When the (110) surface of Ag4TeSe5 (I4/m) (6.2 Å film) is calculated with PBEsol, the density of states N(E) averaged over approximately E_F ± 0.2 eV is 0.595 states/eV per atom.
We ran r2SCAN on a (110) slab of Ta2W (around 9 Å thick, {611} surface in the parent cubic setting, substitutional Mn on the outermost W sites) and found that its density of states N(E) averaged over approximately E_F ± 0.2 eV is 0.818 states/eV per atom, its spin polarisation in the vicinity of the Fermi level is 1.93 % and its largest atomic spin magnetic moment is 3.968 μ_B.
We ran HSE06@PBE on the (11-20) surface of Zn2STe (R3m) (8.1 Å film) and found that its EA is 3.3 eV.
When the neutral O vacancy (V(O)) (site 7 of 8) in triclinic CsH5P2O8 (P-1) (32-atom cell, μ_i = μ_i(pure element)) is calculated with PBEsol, the ΔE_f is 3.7 eV.
We ran HSE06 on a neutral Ti vacancy (6-fold site) in Ti3AlN2 (P63/mmc) (48-atom cell, from the pure elements) (remark: doubtful: it includes the strain energy of another functional's geometry) and found that its ΔE_f is 3.5 eV.
When tetragonal BaSr (I4_1/amd) is calculated with r2SCAN, the unit cell dimension a is 9.866 Å, the unit cell dimension c is 9.838 Å, the ρ is 3.121 g/cm3, the mean nearest-neighbour (NN) spacing is 4.268 Å and the smallest interatomic separation is 4.268 Å.
We ran OFR2 on the (11-20) surface of SrNi2Ge (R-3m) (8.2 Å film) (remark: doubtful: it includes the strain energy of another functional's geometry) and found that its specific surface energy is 1.3 J/m².
When the neutral Cd vacancy (V(Cd)) (site 2 of 5) in trigonal Cd5ZnS4Te2 (P3m1) (36-atom cell, μ_i = μ_i(pure element)) is calculated with PET-OMat-S (machine-learned potential), the ΔE_f is 1.5 eV.
When the (100) surface of tetragonal LaCu2P2 (I4/mmm) (d_slab = 7.7 Å) is calculated with PET-MAD-S 1.6 (machine-learned potential), the specific surface energy is 1.2 J/m².
When a Ga dopant on a Si site (Ga(Si)) in tetragonal YbOs2Si2 (I4/mmm) (1-in-10 replacement) is calculated with r2SCAN+rVV10, the density of states N(E) averaged over approximately E_F ± 0.4 eV is 0.449 states/eV per atom.
We ran HSE12s on a (100) film of MnAu3 (about 8 Å thick, with Cu for the outermost Au) and found that its electron work function is 3.6 eV.
When a neutral Ba vacancy in Ba2CaBiO6 (R-3) (30-atom cell) is calculated with rev-vdW-DF2, the density of states N(E) averaged over approximately E_F ± 0.4 eV is 0.976 states/eV per atom.